Simulation summary

We ran HSE06 on r2SCAN geometries on an O atom (bonded to 1 In, 1 Ga and 1 Zn; 2.93 Å from the defect) at an O vacancy (charge 0; the missing O was bonded to 2 Ga and 1 Zn; nearest metals Ga at 1.6 Å, Ga at 1.6 Å, Zn at 2.0 Å, Zn at 3.8 Å and In at 3.8 Å) in InGaZnO4 with an amorphous structure (remark: such values missed their lab check; a learned potential made the glass) and found that its ¹⁷O C_Q is 5.89 MHz.